Simulation summary

Compound  Case  Functional  Remark  Shortest Hf–C bond length [angstrom]  Largest bonded Hf–C distance [angstrom]  Shortest Hf–Cl bond length [angstrom]  Largest bonded Hf–Cl distance [angstrom]  Adsorbate–substrate bond distance d(Hf–O) [angstrom]  z − z(top heavy atom of the adsorbate-free surface) [angstrom]
dried a-SiO<sub>2</sub> with strained, exposed Si atoms and 1.4 free OH groups per nm²  Hf atom (bonded to 10 C and 2 Cl, and to O of the surface) of intact adsorbed HfCp2Cl2, surface coverage 0.69 nm⁻²  r²SCAN+rVV10  one small patch, and a learned potential made the glass; the surface is metastable, as it has a lower form  2.47  2.54  2.65  2.69  2.14  1.7